Within HSE06 hybrid DFT, a Si vacancy with added H near the interface of HfSiO4 on Si(001) (3.1 Å into the Si from interface 1, the upper (001) face of Si against HfSiO4) (remark: one site in one model; shallow levels aren't counted; includes a wider rearrangement of the stack; its depth differs with its charge) is found to have a preferred charge state for a Fermi level at the Si valence-band edge of 1 e and a charge state of lowest formation energy at the Si conduction band minimum of -1 e.
interstitial H in the SiO<sub>2</sub>/Si(001) interface region (0.5 Å into Si from interface 1, 1 O bond(s) at q = +1, 1 Si bond(s) at q = -1) was studied in HISS (remark: one site in one model; shallow levels aren't counted; its depth differs with its charge), where its preferred charge state for a Fermi level at the Si valence-band edge equals 1 e and its charge state of lowest formation energy at the Si conduction band minimum equals -1 e.